First-principles data

At the LAK on r2SCAN geometries level, an O atom (bonded to 1 Ga and 3 Zn; 3.20 Å from the defect) at an O vacancy (charge 0; the missing O was bonded to 1 Ga and 2 Zn; nearest metals Zn at 1.4 Å, Zn at 1.6 Å, Ga at 1.6 Å, Zn at 3.5 Å and Ga at 3.6 Å) in reduced-density amorphous InGaZnO<sub>4</sub> (ρ = 5.24 g cm⁻³) (remark: such values missed their lab check; a learned potential made the glass) shows a quadrupole coupling C_Q of ¹⁷O of -1.82 MHz.